DFT results

Crystal, Space group, Case, Theory, Remark, Result
hexagonal NbMnC (niobium manganese carbide), "P-62m, hexagonal", on the lattice of HfMnC, HSE06 hybrid DFT, -, DOS within ~0.2 eV of EF 0.290 states/eV per atom
Sb2S2Te, I4/mmm, -, WC, -, DOS within ~0.2 eV of EF 0.330 states/eV per atom
triclinic Zr8OsRu intermetallic, "P-1, triclinic", -, HSE06 hybrid DFT, -, DOS within ~0.2 eV of EF 0.858 states/eV per atom
rhombohedral tantalum diboride, "R-3m, rhombohedral", -, DFT (PBEsol), -, DOS within ~0.2 eV of EF 0.108 states/eV per atom
Fe3Ni5, R-3m, -, r2SCAN meta-GGA, -, DOS within ~0.2 eV of EF 0.826 states/eV per atom; spin polarization near the Fermi level -66.53 %; largest atomic spin magnetic moment 2.922 μ_B
trigonal S2 Sn1 Te2 Zr1, "P-3m1, trigonal", -, r2SCAN+D3(BJ), -, DOS within ~0.2 eV of EF 0.186 states/eV per atom
tetragonal Pd2AgGe (palladium silver germanide), "P4/mmm, tetragonal", on the lattice of Pd2AgSn, HSE06 hybrid DFT, -, DOS within ~0.2 eV of EF 0.452 states/eV per atom; Fermi velocity averaged over the Fermi surface 6.621 10⁵ m/s
cubic iron trihydride, "Pm-3m, cubic", -, PBEsol+SOC, -, DOS within ~0.2 eV of EF 0.460 states/eV per atom; largest atomic spin magnetic moment 0.620 μ_B; magnitude of the largest atomic orbital magnetic moment 0.032 μ_B
L12 TiPt3, -, -1% uniaxial strain along [001], optB88-vdW, -, DOS within ~0.2 eV of EF 0.541 states/eV per atom; Fermi velocity averaged over the Fermi surface 2.217 10⁵ m/s; total energy per atom referenced to zero strain 0.987 meV per atom; stress along the uniaxial loading direction (positive for tension) -2.069 GPa
tetragonal HfTaGe (hafnium tantalum germanide), "P4/nmm, tetragonal", -, rSCAN, -, DOS within ~0.2 eV of EF 0.335 states/eV per atom
hexagonal Ti2WRuN4 (titanium tungsten ruthenium nitride), "P-6m2, hexagonal", -, r2SCAN meta-GGA, -, DOS within ~0.2 eV of EF 0.526 states/eV per atom
In3Al2N3As2, Cm, -, WC, -, DOS within ~0.2 eV of EF 0.072 states/eV per atom
trigonal Cs2MoI6 (cesium molybdenum iodide), "P-3m1, trigonal", -, SOGGA11, -, DOS within ~0.2 eV of EF 0.574 states/eV per atom; spin polarization near the Fermi level 99.98 %; largest atomic spin magnetic moment 1.566 μ_B
3R-niobium disulfide, "R3m, rhombohedral", "+3% uniaxial strain along [11-20], other dimensions held", rev-vdW-DF2, "doubtful: the average over energy may be far from the value at the Fermi level itself, and can even change the other way", DOS within ~0.2 eV of EF 0.978 states/eV per atom
tetragonal Hf4NbN4 (hafnium niobium nitride), "I4/m, tetragonal", at 10 GPa, r2SCAN meta-GGA, -, DOS within ~0.2 eV of EF 0.288 states/eV per atom
cubic TiIrCoRu intermetallic, "F-43m, cubic", -, WC, -, DOS within ~0.2 eV of EF 1.712 states/eV per atom; Fermi velocity averaged over the Fermi surface 1.858 10⁵ m/s; spin polarization near the Fermi level -33.81 %; largest atomic spin magnetic moment 1.577 μ_B
tetragonal V5Ru3 intermetallic, "P4/mmm, tetragonal", +2.25% biaxial strain in the (001) plane, HSE06 hybrid DFT, -, DOS within ~0.2 eV of EF 0.717 states/eV per atom; total energy per atom referenced to zero strain 21.98 meV per atom; avg. in-plane stress (+ = tension) 11.71 GPa
V2Nb7, C2/m, at 2 GPa, DFT-LDA, -, DOS within ~0.2 eV of EF 1.601 states/eV per atom
rhombohedral rhodium metal, "R-3m, rhombohedral", -, PBEsol+SOC, -, DOS within ~0.2 eV of EF 1.535 states/eV per atom
tetragonal Sr2Zn3Ga4Si (strontium zinc gallium silicide), "P-4m2, tetragonal", -0.8% biaxial strain in the (001) plane, DFT (PBEsol), doubtful, DOS within ~0.2 eV of EF 0.323 states/eV per atom; total energy per atom referenced to zero strain 0.949 meV per atom
rhombohedral Sc2InTe (scandium indium telluride), "R3m, rhombohedral", -, DFT (PBEsol), -, DOS within ~0.2 eV of EF 0.774 states/eV per atom; Fermi velocity averaged over the Fermi surface 2.858 10⁵ m/s
rhombohedral C3 N1 V2 Zr2, "R-3m, rhombohedral", -, r2SCAN meta-GGA, -, DOS within ~0.2 eV of EF 0.360 states/eV per atom; arithmetic mean of the Voigt and Reuss shear moduli 167.1 GPa; Young's modulus E in the Hill approximation 414.2 GPa; elastic stiffness coefficient c11 466.9 GPa; elastic stiffness coefficient c12 122.3 GPa; elastic stiffness coefficient c13 189.3 GPa
monoclinic MnAlB (manganese aluminum boride), "C2/m, monoclinic", +2.4% biaxial strain in the (001) plane, AM05, -, DOS within ~0.2 eV of EF 0.288 states/eV per atom
tetragonal NbAg3Zn2 intermetallic, "P4/mmm, tetragonal", -, r2SCAN meta-GGA, -, DOS within ~0.2 eV of EF 0.411 states/eV per atom
Ca2Sn4BiSb3, Pm, at 2 GPa, MGGAC, doubtful, DOS within ~0.2 eV of EF 0.340 states/eV per atom
tetragonal Bi1 Ni1 Pd1 Sb1 Sr1, "P4/nmm, tetragonal", -, DFT-LDA, -, DOS within ~0.2 eV of EF 0.538 states/eV per atom
tetragonal CuAuSn intermetallic, "I4/mmm, tetragonal", -, r2SCAN meta-GGA, -, DOS within ~0.2 eV of EF 0.284 states/eV per atom
rhombohedral Y2CoWO6 (yttrium cobalt tungsten oxide), "R-3, rhombohedral", on the lattice of Y2CoCrO6, vdW-DF-cx, -, DOS within ~0.2 eV of EF 0.641 states/eV per atom; spin polarization near the Fermi level -18.93 %; largest atomic spin magnetic moment 1.682 μ_B
tetragonal FePt3Zn2 intermetallic, "P4/mmm, tetragonal", -, SOGGA, -, DOS within ~0.2 eV of EF 0.673 states/eV per atom; spin polarization near the Fermi level -53.62 %; largest atomic spin magnetic moment 3.085 μ_B
hexagonal Rh4Co5Ni intermetallic, "P-6m2, hexagonal", "+3% uniaxial strain along [11-20], other dimensions held", BEEF-vdW, -, DOS within ~0.2 eV of EF 1.302 states/eV per atom; spin polarization near the Fermi level -14.73 %; largest atomic spin magnetic moment 1.815 μ_B
hexagonal URu3B2 (uranium ruthenium boride), "P6/mmm, hexagonal", -, DFT (PBEsol), -, DOS within ~0.2 eV of EF 0.643 states/eV per atom; spin polarization near the Fermi level 24.64 %; largest atomic spin magnetic moment 1.303 μ_B
orthorhombic RhCu2 intermetallic, "Cmcm, orthorhombic", on the lattice of NiCu2, r2SCAN+rVV10, -, DOS within ~0.2 eV of EF 0.912 states/eV per atom